{"formula": "ordered Ta0.5Nb0.5C", "sg": "P-6m2", "xc": "PET-MAD-S 1.6 (machine-learned potential)", "B_0 [GPa]": 245}
{"formula": "GdMoC2", "sg": "Pnma", "xc": "PBE+U", "largest local spin magnetic moment μ_spin [μ_B]": 6.880}
{"formula": "GeSb2S4", "case": "two-dimensional structure", "xc": "DFT (PBEsol)", "remark": "doubtful", "electron affinity (EA) [eV]": 6.1}
{"formula": "Fe7Co", "sg": "Im-3m", "case": "+2% biaxial strain in the (001) plane", "xc": "WC", "magnetic moment per atom [Bohr magnetons per atom]": 2.3}